Computed values

Within r2SCAN, Ra4As3PH4 (R3m) is found to have a ΔEf of -0.8 eV atom⁻¹.
AlTe (R3m) (at 4 GPa) was studied in r2SCAN+D3(BJ), where its volume equals 28 Å³ per atom.
Al1 C2 Sn1 Ti4 (P-6m2) was studied in r2SCAN, where its ΔEf equals -0.8 eV atom⁻¹.
Cl1 S1 Sr1 Tl1 (R3m) was studied in r2SCAN (remark: without LO-TO splitting), where its top zone-centre optical mode equals 227 1/cm.